DFT results

Crystal; Case; Functional; Remark; log10 k_eff (s⁻¹) per molecule at 100 Pa co-reactant pressure and 200 °C; log10 k_eff (s⁻¹) per molecule at 100 Pa co-reactant pressure and 300 °C; log10 k_eff (s⁻¹) per molecule at 100 Pa co-reactant pressure and 400 °C
gas-phase reaction SrCp2 + H2O → SrCp(OH) + CpH; -; transition-state theory on PBE0-D3(BJ); "not checked against measurements; the saddle lies below the separated products; the barrier from the reactants' complex may be much higher"; -0.1; 1.3; 1.5
the gas-phase reaction Sr(dmap)2 + H2O → Sr(OH)(dmap) + Hdmap; dmap: 1-dimethylamino-2-propoxo; transition-state theory on PBE0-D3(BJ); "not checked against measurements; the saddle lies below the separated products; the reactants first form a complex; the barrier from the reactants' complex may be much higher"; 5.2; 6.0; 6.6